Within BLYP, orthorhombic TiSiO₄ (space group Cmmm, No. 65) is found to have a softest optical mode frequency at q = 0 (negative if unstable) of 56.78 1/cm.
lonsdaleite Ge was studied in LDA, where its softest optical mode frequency at q = 0 (negative if unstable) equals 50.85 1/cm.
rhombohedral CdRb₄AsP (space group R3m, No. 160) (at the lattice parameters of K₄CdAsP) was studied in PBEsol, where its softest optical mode frequency at q = 0 (negative if unstable) equals 34.60 1/cm.
rhombohedral SiNbO₄ (space group R-3m, No. 166) was studied in MACE-MPA-0 (machine-learned potential), where its softest optical mode frequency at q = 0 (negative if unstable) equals -209.5 1/cm.
In3AsSb2 (space group Imm2) (-0.75% uniaxial strain along [100]) was studied in MACE-MPA-0 (machine-learned potential), where its softest optical mode frequency at q = 0 (negative if unstable) equals 45.39 1/cm.
Within SevenNet-l3i5 (machine-learned potential), orthorhombic Nb₂ZrHfO₈ (space group Pmm2, No. 25) is found to have a softest optical mode frequency at q = 0 (negative if unstable) of -232.2 1/cm.
Ag2VNbO6 (space group R3) was studied in PET-OMat-S (machine-learned potential), where its softest optical mode frequency at q = 0 (negative if unstable) equals 67.77 1/cm.
Within PBEsol, hexagonal InK₂As (space group P6₃/mmc, No. 194) is found to have a softest optical mode frequency at q = 0 (negative if unstable) of -45.17 1/cm.